r2SCAN+rVV10 predicts that K2CeAg2Se4 (space group #12) has a ΔE(VB1–VB2) of 0.40 eV.

r2SCAN+rVV10 predicts that KBSe4 (space group C2/c) has a ΔE(VB1–VB2) of 0.22 eV.

r2SCAN+rVV10 predicts that BaGa2Se2S2 (space group #66) has a ΔE(VB1–VB2) of 0.00 eV.

r2SCAN+rVV10 gives As4S4 (tetraarsenic tetrasulfide) (space group #15) a ΔE(VB1–VB2) of 0.10 eV.

r2SCAN meta-GGA predicts that Li4Al3Ge3O12Br (space group P-43n) has a ΔE(VB1–VB2) of 0.00 eV.

r2SCAN+rVV10 gives C8H14K2O12 (space group #14) a ΔE(VB1–VB2) of 0.00 eV.

r2SCAN+rVV10 predicts that ZnInGaTe2S2 (space group #5) has a ΔE(VB1–VB2) of 0.35 eV.

r2SCAN+rVV10 predicts that C17H19N (space group #2) has a ΔE(VB1–VB2) of 0.00 eV.